{"formula": "γ-LiFeO2", "sg": "I41/amd", "xc": "r2SCAN+U", "site magnetic moment (max.) [μ_B]": 3.96, "magnetic polarization J [T]": 0.00, "E(lowest non-FM order) − E(FM) [meV per magnetic atom]": -176, "expt.": "ordered moment 4.5 μB (tetragonal, for Fe, 77 K)"}
{"formula": "IrAl8Cd15Ag8O32", "sg": "I-4, No. 82", "xc": "r2SCAN", "remark": "the magnetic order is undecided", "site magnetic moment (max.) [μ_B]": 0.91, "magnetic polarization J [T]": 0.03, "absolute spin polarisation at the Fermi level [%]": 20, "E(lowest non-FM order) − E(FM) [meV per magnetic atom]": 0.0}
{"formula": "Co4Fe3Ge", "sg": "P4/nmm, No. 129", "xc": "r2SCAN", "site magnetic moment (max.) [μ_B]": 3.13, "magnetic polarization J [T]": 1.99, "absolute spin polarisation at the Fermi level [%]": 30, "E(lowest non-FM order) − E(FM) [meV per magnetic atom]": 104}
{"formula": "ZnMnSnO4", "sg": "P4122", "xc": "r2SCAN+U", "site magnetic moment (max.) [μ_B]": 4.18, "magnetic polarization J [T]": 0.00, "E(lowest non-FM order) − E(FM) [meV per magnetic atom]": -34}
{"formula": "Pd16C", "sg": "Im-3m", "xc": "r2SCAN", "remark": "the magnetic order is undecided", "site magnetic moment (max.) [μ_B]": 0.25, "magnetic polarization J [T]": 0.14, "absolute spin polarisation at the Fermi level [%]": 48, "E(lowest non-FM order) − E(FM) [meV per magnetic atom]": 3.4}
{"formula": "Ti4CrGe3", "sg": "P-31m", "xc": "r2SCAN", "site magnetic moment (max.) [μ_B]": 1.75, "magnetic polarization J [T]": 0.07, "absolute spin polarisation at the Fermi level [%]": 37, "E(lowest non-FM order) − E(FM) [meV per magnetic atom]": 38}
{"formula": "Hf4RhSr23O32", "sg": "Amm2, No. 38", "xc": "r2SCAN", "site magnetic moment (max.) [μ_B]": 2.02, "magnetic polarization J [T]": 0.00, "E(lowest non-FM order) − E(FM) [meV per magnetic atom]": -3}
{"formula": "MnY7Lu8O24", "sg": "C2/m, No. 12", "xc": "r2SCAN0", "remark": "the magnetic order is undecided", "site magnetic moment (max.) [μ_B]": 3.54, "magnetic polarization J [T]": 0.08, "E(lowest non-FM order) − E(FM) [meV per magnetic atom]": 0.0}